First-principles data

orthorhombic Cd3 S3 Se1 Zn1 (Amm2) by PBEsol -> theoretical smallest direct gap 0.729 eV
hexagonal Mo2 N1 V1 (P63/mmc) by SevenNet-0 (machine-learned potential) -> volume 12.5 Å³/atom